N$_{2}$NbV [Fdd2] by vdW-DF => V/N 10 Å3/atom
CrRh$_{3}$ [Pm-3m] by r²SCAN => net magnetization 0.4 Bohr magnetons per atom